Formula & Space group & Functional & Second-order elastic constant C$_{11}$ [GPa] & Second-order elastic constant C$_{12}$ [GPa] & Second-order elastic constant C$_{13}$ [GPa] & Second-order elastic constant C$_{22}$ [GPa] & Second-order elastic constant C$_{23}$ [GPa] & Second-order elastic constant C$_{33}$ [GPa] \\
\hline
indium gallium antimonide (InGa$_{2}$Sb$_{3}$) & Cc & r²SCAN+rVV10 and r²SCAN & 97.6 & 33.1 & 26.5 & 98.1 & 26.6 & 103 \\